First-principles data

Task: estimate the r2SCAN+rVV10 result for Ca₃Bi₂Te₆ in R-3m.
Answer: one-dimensional rms displacement of Ca atoms at 0 K 0.054 angstrom, one-dimensional rms displacement of Bi atoms at 0 K 0.038 angstrom and one-dimensional rms displacement of Te atoms at 0 K 0.041 angstrom